First-principles data

DFT-r2SCAN run on Zr3PdZn2 [P4mm] finished: formation energy = -0.39 eV per atom
DFT-r2SCAN run on Ti2Ni2Rh [P4/mbm] finished: formation energy = -0.50 eV per atom
DFT-r2SCAN run on Mn9Co4Ga11 [Cm] finished: formation energy = -0.14 eV per atom
DFT-r2SCAN run on Cu2AuZn [I-4m2] finished: formation energy = -0.13 eV per atom
DFT-r2SCAN run on NaCePd2In4 [Amm2] finished: formation energy = -0.59 eV per atom
DFT-r2SCAN run on Cd2UWO8 [Cmmm] finished: formation energy = -2.30 eV per atom
DFT-r2SCAN run on BaPd2PtIn4 [R-3m] finished: formation energy = -0.60 eV per atom
r²SCAN+rVV10 run on Cs5CuO2Se [P4/mmm] finished: formation energy = -1.23 eV per atom
DFT-r2SCAN run on Ta3V3B4 [Amm2] finished: formation energy = -0.79 eV per atom
DFT-r2SCAN run on Ca3Ag8Bi [R3m] finished: formation energy = -0.26 eV per atom
DFT-r2SCAN run on Li4Ga3Si3O12Cl sodalite finished: formation energy = -2.55 eV per atom
DFT-r2SCAN run on Mn3Pd12Ga [P4/mmm] finished: formation energy = -0.38 eV per atom
DFT-r2SCAN run on Sr2AgAl4Ge3 [P-4m2] finished: formation energy = -0.33 eV per atom
DFT-r2SCAN run on Sm3BeCrS7 [P63] finished: formation energy = -1.90 eV per atom
DFT-r2SCAN run on CaPdCu2Si [Imm2] finished: formation energy = -0.40 eV per atom
DFT-r2SCAN run on CoIr [R-3m] finished: formation energy = 0.05 eV per atom
DFT-r2SCAN run on Li3B5O8(OH)2 [P41212] finished: formation energy = -2.37 eV per atom [experiment: Li3B5O8(OH)2 (I): formation enthalpy -4724.1 kJ/mol]
r²SCAN+rVV10 run on Rb2SBr6 [Fm-3m] finished: formation energy = -0.94 eV per atom
DFT-r2SCAN run on Rh2Sn5 [C2/c] finished: formation energy = -0.26 eV per atom
DFT-r2SCAN run on MgIrPdSn [F-43m] finished: formation energy = -0.48 eV per atom
DFT-r2SCAN run on Ti5Mn4 [P-3m1] finished: formation energy = -0.10 eV per atom
r²SCAN+rVV10 run on ordered Na1.5Li0.5Te [P-4m2] finished: formation energy = -1.09 eV per atom
DFT-r2SCAN run on MnRuPdSn [I-4m2] finished: formation energy = -0.34 eV per atom
r²SCAN+rVV10 run on PdC6N2H18Cl2 [C2/m] finished: formation energy = -0.31 eV per atom